DFT results

We ran DFT (r2SCAN) on the (311) surface of spinel MgGa2O4 (Fd-3m) (remark: may be polar) and found that its γ_surf is 1.66 J/m².

When cubic LaMn (Pm-3m, No. 221) is calculated with DFT (r2SCAN), the net spin moment is 1.94 Bohr magnetons per atom.

When rhombohedral ordered VFe2Ge0.5Si0.5 (R-3m, No. 166) is calculated with DFT (r2SCAN), the maximum local magnetic moment is 1.67 Bohr magnetons, the volume magnetization μ_0M is 0.00 T, the abs((N_↑ − N_↓)/(N_↑ + N_↓)) at E_F is 0.00 % and the E(lowest non-FM order) − E(FM) is -85 meV per magnetic atom.

We ran TASK on tetragonal K6Mg3H4F8 (I-4m2, No. 119) and found that its calculated min. direct gap minus E_g (TASK mGGA) is 0.02 eV.